Calculated properties

Ti3InN (space group Pm-3m), +2% biaxial strain in the (001) plane | PET-OMat-S (machine-learned potential) | strain energy E$_s$ 4.810 meV/atom | mean in-plane stress (negative in compression) 2.644 GPa
tetragonal GaInSb$_2$ (space group P$\bar{4}$m2, no. 115), strained +3.6% in shear between [110] and [001] | PET-MAD-S 1.6 (machine-learned potential) | strain energy E$_s$ 4.015 meV/atom | shear stress σ$_s$ 1.121 GPa
trigonal AlIn$_2$N$_3$ (space group P$\bar{3}$m1, no. 164), -2.4% biaxial strain in (0001), no Poisson relaxation | SCAN | strain energy E$_s$ 25.05 meV/atom | mean in-plane stress (negative in compression) -14.49 GPa
monoclinic VAlGaInAs$_4$ (space group Pm, no. 6), +0.8% strain applied along the [100] axis | SevenNet-0 (machine-learned potential) | strain energy E$_s$ 0.311 meV/atom | tension-positive uniaxial stress 0.471 GPa
rhombohedral Hg$_5$Se$_2$Te$_3$ (space group R3m, no. 160), -0.75% strain applied along the [1$\bar{1}$00] axis | DFT (r2SCAN) | strain energy E$_s$ 0.173 meV/atom | tension-positive uniaxial stress -0.245 GPa
orthorhombic InSc$_3$N$_4$ (space group Pmmm, no. 47), +1.2% equibiaxial strain in (010) | PET-OMat-S+D3(BJ) (machine-learned potential) | strain energy E$_s$ 4.049 meV/atom | mean in-plane stress (negative in compression) 4.513 GPa
hexagonal CaO (space group P6$_3$/mmc, no. 194), -0.75% equibiaxial strain in (0001) | r²SCAN+D4 | strain energy E$_s$ 1.369 meV/atom | mean in-plane stress (negative in compression) -2.171 GPa
tetragonal Zn$_2$HgCdS$_4$ (space group P$\bar{4}$2m, no. 111), strained +3.6% in shear between [110] and [001] | DFT-PBEsol | strain energy E$_s$ 2.989 meV/atom | shear stress σ$_s$ 1.213 GPa
rhombohedral CdMgS$_2$ (space group R3m, no. 160), +1.5% equibiaxial strain in (0001) | DFT (r2SCAN) | strain energy E$_s$ 3.213 meV/atom | mean in-plane stress (negative in compression) 1.548 GPa
CuBC4N4 (space group P-43m), -0.8% biaxial strain in the (001) plane | r²SCAN+D4 | strain energy E$_s$ 0.137 meV/atom | mean in-plane stress (negative in compression) -0.176 GPa
monoclinic Li$_3$Cs$_2$At$_5$ (space group C2/m, no. 12), +3.6% biaxial strain in (100), no Poisson relaxation | PET-MAD-S 1.6 (machine-learned potential) (remark: doubtful: it relaxed to a cell whose proportions differ from the given one's by over 8%) | strain energy E$_s$ 6.639 meV/atom | mean in-plane stress (negative in compression) 0.617 GPa
SiC (space group P-6m2), -1% uniaxial strain along [0001] | DFT (LDA) | strain energy E$_s$ 0.449 meV/atom | tension-positive uniaxial stress -0.361 GPa
orthorhombic ZnCd$_3$Te$_3$S (space group Pmm2, no. 25), uniaxial ε_[001] = +2%, ε$_⊥$ = 0 | Stillinger-Weber (force field) | strain energy E$_s$ 2.779 meV/atom | tension-positive uniaxial stress 1.455 GPa
tetragonal Ag$_4$NaCl$_5$ (space group I4/mmm, no. 139), -0.75% strain applied along the [001] axis | DFT (r2SCAN) | strain energy E$_s$ 0.175 meV/atom | tension-positive uniaxial stress -0.351 GPa
trigonal Hf$_2$N$_2$S (space group P$\bar{3}$m1, no. 164), +1.5% strain applied along the [0001] axis | vdW-DF-cx | strain energy E$_s$ 2.190 meV/atom | tension-positive uniaxial stress 3.341 GPa
rhombohedral AlInS$_3$ (space group R3m, no. 160), +1.5% equibiaxial strain in (0001) | PET-OMat-S+D3(BJ) (machine-learned potential) | strain energy E$_s$ 3.490 meV/atom | mean in-plane stress (negative in compression) 1.743 GPa